Q: What does r²SCAN give for a (010)-cut slab of TaMo (thickness ≈ 9 Å, indexed as {110} in the underlying cubic cell)?
A: The N(E) within ~0.2 eV of E<sub>F</sub> is 0.768 states/eV per atom.

Task: estimate the WC result for the (10-10) surface of ZrN [P63/mmc] (11.0 Å film).
Answer: WF 3.4 eV
Experiment gives ZrN (Fm-3m) a work function of 3.9 eV.

Q: What does PBEsol give for the (100) surface plane of ordered Ge<sub>0.5</sub>Si<sub>0.5</sub>O<sub>2</sub> [Pmn2<sub>1</sub>] (4.1 Å thick film)?
A: The ionisation energy is 7.2 eV.

Task: estimate the PET-MAD-S 1.6 (machine-learned potential) result for TaWC [P3m1].
Answer: bulk modulus 292 GPa

Task: estimate the HSE06 result for the (11-20) surface plane of Mg<sub>2</sub>AsI [R3m] (4.4 Å thick film).
Answer: calculated min. direct gap 2.853 eV

Task: estimate the PBE result for LuScTaNbO8 [P2].
Answer: calculated band gap 3.7 eV

Task: estimate the r²SCAN result for zinc-blende AlP [F-43m] (remark: doubtful: it includes the strain energy of another functional's geometry).
Answer: ΔE<sub>f</sub> -0.7 eV atom⁻¹
Measurements on it find a formation enthalpy of -167 kJ/mol (zinc blende, 298 K).

Task: estimate the MACE-MPA-0 (machine-learned potential) result for ordered Ta<sub>0.5</sub>Nb<sub>0.5</sub>C [P4/mmm].
Answer: bulk modulus 362 GPa